Within PBEsol + harmonic transition-state theory on rescaled r2SCAN geometries and vibrations, interstitial S diffusion in TiC (titanium monocarbide) (space group Fm-3m) (resting configuration: S substitutes for C and expels it, in 1 bar H2S + 1 bar H2, ideal dilute solution without compound formation) (remark: not checked against measurements; the lowest interstitial has a host atom off its site, which may take a high barrier to reach; in the undisturbed crystal it would dissolve less, bind to vacancies much more strongly and perhaps move faster; a lower path may have been missed; reaching this path from the most stable site may cost more) is found to have a base-10 logarithm of the permeability in atoms per meter per second at 100 °C of -96.4, a base-10 logarithm of the permeability in atoms per meter per second at 400 °C of -44.6 and a base-10 logarithm of the permeability in atoms per meter per second at 800 °C of -20.5.
Interstitial O diffusion in VSi2 (vanadium disilicide) (space group P6222) (parallel to the (001) plane, where diffusion is fastest, p(O2) = 1 bar, dilute limit, compound formation neglected) was studied in r2SCAN + harmonic transition-state theory (remark: not checked against measurements; a lower path may have been missed), where its base-10 logarithm of the permeability in atoms per meter per second at 100 °C equals 8.7, its base-10 logarithm of the permeability in atoms per meter per second at 400 °C equals 12.4 and its base-10 logarithm of the permeability in atoms per meter per second at 800 °C equals 14.3.
Interstitial F diffusion in V2N (divanadium nitride) (space group P-31m) (direction of maximum diffusivity, lying in (001), in 1 bar HF + 1 bar H2, extrapolated from the dilute limit ignoring compound formation) was studied in r2SCAN + harmonic transition-state theory (remark: not checked against measurements; reaching this path from the most stable site may cost more), where its base-10 logarithm of the permeability in atoms per meter per second at 100 °C equals -20.7, its base-10 logarithm of the permeability in atoms per meter per second at 400 °C equals -3.9 and its base-10 logarithm of the permeability in atoms per meter per second at 800 °C equals 4.0.
Interstitial Ar diffusion in TiSi2 (titanium disilicide) (space group Fddd) (at rest Ar takes a site of Si and pushes that atom out, with a the shortest axis and c the longest, in the fastest direction, along [001], under 1 bar of Ar, as if the solution stayed dilute and no compound formed) was studied in r2SCAN + harmonic transition-state theory (remark: not checked against measurements; the small cell strains the interstitial, raising its energy; the small cell strains the saddle, raising its energy; one saddle of the network is mostly a move of host atoms, with an assumed prefactor; an unconverged hop may be higher; a lower path may have been missed), where its base-10 logarithm of the permeability in atoms per meter per second at 100 °C equals -113.3, its base-10 logarithm of the permeability in atoms per meter per second at 400 °C equals -56.2 and its base-10 logarithm of the permeability in atoms per meter per second at 800 °C equals -29.8.
Interstitial He diffusion in MoN (molybdenum mononitride) (space group Pnma) ([010] direction (fastest transport), He partial pressure 1 bar, extrapolated from infinite dilution, compounds not considered) was studied in r2SCAN+rVV10 + harmonic transition-state theory on rescaled r2SCAN geometries and vibrations (remark: not checked against measurements; the defect's cell may have distorted, which slightly raises its energy), where its base-10 logarithm of the permeability in atoms per meter per second at 100 °C equals -56.8, its base-10 logarithm of the permeability in atoms per meter per second at 400 °C equals -24.6 and its base-10 logarithm of the permeability in atoms per meter per second at 800 °C equals -9.6.
Within r2SCAN+rVV10 + harmonic transition-state theory on rescaled r2SCAN geometries and vibrations, interstitial Cl diffusion in Pd2Si (palladium silicide) (space group P-62m) (Cl displacing Pd from its site, fast direction (near-isotropic), HCl and H2 each at 1 bar, dilute, no compound formed) (remark: not checked against measurements; the whole cell distorts at a saddle, so it may depend much on the cell's size; the small cell strains the saddle, raising its energy; the barrier within one plane is at rougher settings; one hop wasn't confirmed by a DFT saddle, so a barrier may be higher; a lower path may have been missed) is found to have a base-10 logarithm of the permeability in atoms per meter per second at 100 °C of -54.7, a base-10 logarithm of the permeability in atoms per meter per second at 400 °C of -22.5 and a base-10 logarithm of the permeability in atoms per meter per second at 800 °C of -7.4.
Within RPBE + harmonic transition-state theory on rescaled r2SCAN geometries and vibrations, interstitial C diffusion in Ta2N (ditantalum nitride) (space group P-31m) (ground state C_N with the N atom pushed out, fast direction lying in (001), p(CH4) = p(H2) = 1 bar, infinite dilution, compound formation suppressed) (remark: not checked against measurements; the lowest interstitial has a host atom off its site, which may take a high barrier to reach; in the undisturbed crystal it would dissolve less, bind to vacancies more strongly and perhaps move faster; reaching this path from the most stable site may cost more) is found to have a base-10 logarithm of the permeability in atoms per meter per second at 100 °C of -26.0.
Interstitial He diffusion in ZrSi2 (zirconium disilicide) (space group Cmcm) ([001] direction (fastest transport), He partial pressure 1 bar, extrapolated from infinite dilution, compounds not considered) was studied in r2SCAN+rVV10 + harmonic transition-state theory on rescaled r2SCAN geometries and vibrations (remark: not checked against measurements; reaching this path from the most stable site may cost more), where its base-10 logarithm of the permeability in atoms per meter per second at 100 °C equals -43.1, its base-10 logarithm of the permeability in atoms per meter per second at 400 °C equals -16.9 and its base-10 logarithm of the permeability in atoms per meter per second at 800 °C equals -4.6.